Within r2SCAN+rVV10, an unsupported (101) nanosheet comprising 6 cationic layers of orthorhombic Pca21-Hf0.5Zr0.5O2 (adsorbate-free, polar along c, Hf and Zr ordered in alternate layers) (remark: not checked against measurements; includes the effect of the field from its faces' net charge) is found to have an excess stress per surface in the direction of the 5.04 Å cell edge (positive values tensile) of -0.75 N/m, an excess stress per surface transverse to the 5.04 Å cell edge (positive values tensile) of 3.67 N/m and an excess shear stress per face along the 5.04 Å cell edge (absolute value) of 0.42 N/m.